1. monoclinic BaPt₂Sn₂ intermetallic [C2/m, No. 12]: DFT (r2SCAN) resistivity times mean free path along worst axis 24.9 ×10⁻¹⁶ Ω m²
2. Y3Ag2Al3 [Cmcm]: DFT (r2SCAN) permittivity at 633 nm (ε1) -4.8, permittivity at 633 nm (ε2) 13
3. orthorhombic Li₅SbS₃I₂ [Pnnm, No. 58]: DFT (r2SCAN) mean electron effective mass 0.63 m_e
4. Tl3NdTm2Se6 [C2/m]: r2SCAN+rVV10 distance to the next valence band 1.01 eV
5. tetragonal V₂NiB₂ (vanadium nickel boride) [P4/mbm, No. 127]: DFT (r2SCAN) field gradient Vzz (V) 2.14 ×10²¹ V/m², field gradient's asymmetry (V) 0.75, quadrupole coupling size (V) 2.69 MHz, highest NQR line (V) 0.542 MHz, field gradient Vzz (Ni) -1.81 ×10²¹ V/m², field gradient's asymmetry (Ni) 0.00
6. orthorhombic HfNbSb (hafnium niobium antimonide) [Pnma, No. 62]: DFT (r2SCAN) formation energy -0.49 eV/atom
7. monoclinic InSn intermetallic [P2₁/m, No. 11]: DFT (r2SCAN) elastic constant (C11) 122 GPa, elastic constant (C12) 9.7 GPa, elastic constant (C13) 7.6 GPa, elastic constant (C22) 82.9 GPa, elastic constant (C23) 54.8 GPa, elastic constant (C33) 75.6 GPa
8. triclinic La₁₃Al₂ intermetallic [P1̄, No. 2]: DFT (r2SCAN) nearest neighbours (La–Al) 3.23 Å, nearest neighbours (La–La) 3.36 Å
9. ScRh2Sb [P4/mmm]: DFT (r2SCAN) volume 16.7 Å³/atom
10. orthorhombic LaNi₂Zn₅ intermetallic [Immm, No. 71]: DFT (r2SCAN) interband ε2 (0.5 eV) 100, interband ε2 (0.75 eV) 69, interband ε2 (1 eV) 57, interband ε2 (1.25 eV) 33, interband ε2 (1.5 eV) 23, interband ε2 (2 eV) 13
11. Sr2Ag3ZnGa4 [P-4m2]: DFT (r2SCAN) elastic constant (C11) 101 GPa, elastic constant (C12) 26.7 GPa, elastic constant (C13) 52.3 GPa, elastic constant (C33) 92.7 GPa, elastic constant (C44) 26.8 GPa, elastic constant (C66) 18.6 GPa
12. Cu2PdCl4 [I4/m]: r2SCAN shifted to the HSE06 gap theoretical onset above band gap 0.07 eV, onset of direct absorption at 10 per μm 1.99 eV, direct absorption at 589 nm 34 per μm, efficiency of an ideal solar cell 0.5 μm thick by direct absorption 21.9 %
13. triclinic C₁₂H₁₃F₃N₂O₅ [P1, No. 1]: r2SCAN+rVV10 shifted to the HSE06 gap refractive index at long wavelengths 1.76, electronic permittivity 3.11, refractive index at 589 nm 1.86, birefringence at long wavelengths 0.400, birefringence at 589 nm 0.528, Abbe number 8.5
14. rhombohedral Nb₂Cr₃Fe intermetallic [R3̄m, No. 166]: DFT (r2SCAN) (remark: metallic, and in good metals electrons carry most of the heat) bulk over shear modulus 2.74, longitudinal sound speed 6.34 km/s, transverse sound speed 3.14 km/s, mean sound speed 3.53 km/s, Debye temperature 438 K, minimum lattice thermal conductivity 1.2 W/(m K)
15. cubic U₆Fe₁₆Si₇ (uranium iron silicide) [Fm3̄m, No. 225]: DFT (r2SCAN) mean Bader charge (U) 1.01 e, mean Bader charge (Fe) -0.11 e, mean Bader charge (Si) -0.60 e
16. monoclinic LaY₃Sc₄O₁₂ (lanthanum yttrium scandium oxide) [Pm, No. 6]: DFT (r2SCAN) electrons per atom (filled shells, Sc 3d) 1.2, band centre from the valence band top (filled shells, Sc 3d) -2.22 eV, electrons per atom (filled shells, O 2p) 4.9, band centre from the valence band top (filled shells, O 2p) -1.62 eV
17. triclinic C₆H₇K₂NO₉S [P1̄, No. 2]: r2SCAN+rVV10 electrons per atom (filled shells, K 3p) 6.0, band centre from the valence band top (filled shells, K 3p) -11.90 eV, electrons per atom (filled shells, C 2p) 2.6, band centre from the valence band top (filled shells, C 2p) -5.10 eV, electrons per atom (filled shells, O 2p) 4.7, band centre from the valence band top (filled shells, O 2p) -3.96 eV
18. Ca2ZnWN4 [Pmn21]: DFT (r2SCAN) gap slope with pressure 24.9 meV/GPa, theoretical gap slope with log volume -2.63 eV, theoretical least direct gap slope with log volume -2.89 eV, hydrostatic bulk modulus 106 GPa
19. orthorhombic V₆Fe₅Ru intermetallic [Immm, No. 71]: DFT (r2SCAN) formation energy -0.09 eV/atom
20. monoclinic Y₃Sc₄Se₈ (yttrium scandium selenide) [C2/m, No. 12]: DFT (r2SCAN) electrons per atom (filled shells, Y 4d) 2.1, electrons per atom (filled shells, Sc 3d) 1.8, band centre from the Fermi level (filled shells, Sc 3d) -3.27 eV, electrons per atom (filled shells, Se 4p) 4.7, band centre from the Fermi level (filled shells, Se 4p) -4.79 eV
21. monoclinic Zr₂NiGe (zirconium nickel germanide) [P2₁/m, No. 11]: DFT (r2SCAN) theoretical band gap 0.00 eV
22. YScNi2Ga2 [P-3m1]: DFT (r2SCAN) interband ε2 (3 eV) 11, interband ε2 (5 eV) 8.1
23. triclinic GdSc₃(BO₃)₄ [P1̄, No. 2]: DFT (r2SCAN) mean electron effective mass 2.20 m_e
24. KCe2Se4 [Imma]: r2SCAN+rVV10 magnetisation 0.050 T, spin polarisation at Fermi level 100 %